Computed values

According to r2SCAN, MgHf4TiNi6 in Imm2 ((001)-plane biaxial strain: +1%) has an average volume per atom of 15.3 Å3/atom.